Calculated properties

We ran scalar-relativistic MP2 on a free pair of neutral niobium and iodine atoms (lowest electronic state found, relative to the separate atoms) (remark: not checked against measurements) and found that its interaction energy (2.4 Å apart) is -3.208 eV. When the reaction O(surface) + 2 HF(g) → 2 F(surface) + H2O(g) on (0001)-oriented α-phase Al2O3 (initially adsorbate-free) with 2 F substituted per O removed, at 0.7 O removed per nm² (1.37 nm² cell) is calculated with rev-vdW-DF2//r2SCAN+rVV10 (remark: not checked against measurements), the mean reaction energy (from zero up to this coverage) is -2.47 eV. We ran scalar-relativistic PBE0 on an isolated pair of neutral Sc and Se atoms (lowest electronic state found, head-on collision, by centre-of-mass energy) (remark: not checked against measurements) and found that its distance of closest approach (at 1 eV) is 1.738 Å, its distance of closest approach (at 3 eV) is 1.676 Å, its distance of closest approach (at 10 eV) is 1.533 Å, its distance of closest approach (at 30 eV) is 1.316 Å, its distance of closest approach (at 100 eV) is 1.034 Å and its distance of closest approach (at 300 eV) is 0.781 Å. When the surface reaction SiCl3OC(CH3)(CHC(CH3)(O))(ads) → acac(ads) + SiCl3(ads) on CsCl-type RuSi(110) with Ru/Si termination (acac: acetylacetonate) is calculated with rev-vdW-DF2 (remark: DFT didn't follow the whole path), the O-Si distance in the transition state (breaking bond) is 1.71 Å, the magnitude of the transition state's imaginary frequency (rigid slab) is 117 cm-1, the net Bader charge on the adsorbate in the transition state is -1.31 e and the zero-point correction to the forward barrier is -0.05 eV. We ran transition-state theory on optB88-vdW//r2SCAN+rVV10 on WF6 adsorbed on a full inhibitor layer of aniline (bound by aniline → C6H6N* + ½ H2; 4.5 per nm²), less one molecule per cell, on clean TiN (100) facet (1.78 nm² cell) (remark: not checked against measurements; it binds more strongly between the inhibitors; the adsorbed precursor is ionized, so this holds only at about one per cell; with estimated vibrations) and found that its Arrhenius activation energy of molecular desorption (400 °C) is 0.67 eV, its log10 of the rate constant of molecular desorption in s⁻¹ (250 °C) is 9.0, its log10 of the rate constant of molecular desorption in s⁻¹ (400 °C) is 10.5 and its log10 of the rate constant of molecular desorption in s⁻¹ (550 °C) is 11.4. When the reaction O-H* + O-SiMe2(NMe2)* → (O)2SiMe2* + HNMe2 (later ligand exchange; following O-H* + SiMe2(NMe2)2 → O-SiMe2(NMe2)* + HNMe2; the grafted Si is bonded to one O of the surface) on non-crystalline InGaZnO4 with 6.9 surface OH per nm² (1.16 nm² cell) is calculated with rev-vdW-DF2//r2SCAN+rVV10 (remark: not checked against measurements; may be largely strain; one patch of a glass that a learned potential made; other bonds change too), the reaction energy (to the separated products) is 1.08 eV, the reaction energy (to the adsorbed products, before desorption) is 0.87 eV and the desorption energy of the gaseous product is 0.20 eV. We ran rev-vdW-DF2 on adsorbed [Ru(acac)3] on the (10-11) surface of ruthenium (acac: acetylacetonate) (remark: close to its periodic image, so may depend on the cell's size) and found that its longest C-O bond length within the adsorbate is 1.41 Å and its longest C-H bond length within the adsorbate is 1.18 Å. When the etch step (*Si)GeCl3 → *SiCl + GeCl2(g) (GeCl2 leaving) on H-terminated Si(111) (one H per surface Si atom) (1.15 nm² cell) is calculated with transition-state theory on HSE06-D3(BJ)//r2SCAN+rVV10 with a CCSD(T) cluster correction (remark: r2SCAN+rVV10 missed its lab check on barriers), the log10 of the rate constant of crossing the barrier in s⁻¹ (25 °C) is -9.8, the log10 of the rate constant of crossing the barrier in s⁻¹ (250 °C) is 0.0 and the log10 of the rate constant of crossing the barrier in s⁻¹ (600 °C) is 5.3. We ran HSE06-D3(BJ)//r2SCAN+rVV10 on the reaction C2H4(g) → C2H4* (addition to dangling bonds; one C atom bonds to the bare site) at a bare C atom on otherwise H-passivated C(111) diamond surface (a neighbouring C bears H, 0.88 nm² cell) (remark: not checked against measurements) and found that its adsorption energy before reaction (negative if bound) is -0.21 eV and its reaction energy (from the separated reactants to the product) is -0.68 eV. We ran PBEsol on rescaled r2SCAN geometries on a freestanding 3.05-nm-thick (001)-oriented thin film of titanium aluminide (TiAl) in P4/mmm, #123 (indices of the four-atom cell, 15 atomic layers, both faces Al-terminated, 300 K, current along [1-10]) (remark: not checked against measurements) and found that its ballistic conductance per width is 29.5 G₀/nm, its ballistic conductance per cross-sectional area is 0.754 ×10¹⁵ S/m², its ratio to the bulk's ballistic conductance per area is 0.849 and its ratio to the bulk's conductivity (at the same constant relaxation time) is 0.757. We ran r²SCAN on Ni3P in I-4 (r2SCAN structure) and found that its ballistic conductance per area (across the (001) plane) is 0.601 ×10¹⁵ S/m², its ballistic conductance per area (across the (100) plane) is 0.346 ×10¹⁵ S/m², its ballistic conductance per area (across the (110) plane) is 0.343 ×10¹⁵ S/m², its ballistic conductance per area (across the (101) plane) is 0.570 ×10¹⁵ S/m² and its ballistic conductance per area (across the (111) plane) is 0.543 ×10¹⁵ S/m². When the etch reaction MgO(s) + 2 HCl(g) + 2 NH3(g) → MgCl2(NH3)2(g) + H2O(g) of bulk solid MgO in Fm-3m is calculated with HSE06-D3(BJ)//r2SCAN+rVV10 (remark: only r2SCAN+rVV10 has a lab check's verdict), the overall reaction energy per atom removed is -0.74 eV. We ran r2SCAN+rVV10 on a free-standing (010) slab of monoclinic (P21/c) HfO2 with 6 cation layers (with 3 H2O taken up on each face per 26 Å² cell) (remark: not checked against measurements) and found that its mean Bader charge of H2O bound to no cations (at the surface) is -0.01 e. We ran transition-state theory on optB88-vdW//r2SCAN+rVV10 on HfCl4 adsorbed on a full inhibitor layer of aniline (bound by aniline + OH* → C6H6N* + H2O; 3.9 per nm²), less one molecule per cell, on amorphous Ta2O5 with 4.7 OH per nm² (1.27 nm² cell) (remark: not checked against measurements; one patch of a glass that a learned potential made; the slab has a lower form; with estimated vibrations) and found that its Arrhenius activation energy of molecular desorption (250 °C) is 1.13 eV, its log10 of the rate constant of molecular desorption in s⁻¹ (150 °C) is 4.2, its log10 of the rate constant of molecular desorption in s⁻¹ (250 °C) is 6.8 and its log10 of the rate constant of molecular desorption in s⁻¹ (350 °C) is 8.6. When the recoil ejection of Ge from the surface of clean Ge(100) surface with the p(2×2) buckled-dimer reconstruction (kick 25° from the outward normal at a random open azimuth to the Ge atom, which has 3 Ge-Ge bonds to the surface and is outermost, 1.28 nm² cell at 0 K) is calculated with r²SCAN (remark: this method missed its lab check on differences between elements' cohesive energies), the frozen-atom removal energy (to take neutral Ge far away with every atom frozen) is 5.15 eV. We ran ωB97X-D3(BJ) on gaseous Fe(CO)4(OH2)⁻ (doublet, in loosely held pieces, anion of: aquatetracarbonyliron) and found that its zero-point energy is 1.551 eV.